Simulation summary

With WC, we obtain for the (100) surface of In5P3As2 (space group I-4m2) (6.4 Å film) an electron affinity of 4.4 eV. With PBE+SOC, we obtain for the (100) surface of germanium monotelluride (space group Pnma) (6.0 Å film) an electron affinity of 3.3 eV. As measured, GeTe (R3m) has an electron affinity of 4.2 eV (2e+20 carriers per cm³, from Al-Al2O3-GeTe junction, tunnelling).